Simulation summary

When interstitial oxygen in amorphous gallium zinc oxide (Ga:Zn = 1:2) (Fermi level at the conduction band edge, relative to ½O₂) is calculated with HSE (remark: a learned potential made the glass; not checked against measurements, and a related check on crystals missed), the standard deviation of the defect formation energy across sites (q = 0) is 0.28 eV and the standard deviation of the defect formation energy across sites (q = -2) is 0.26 eV.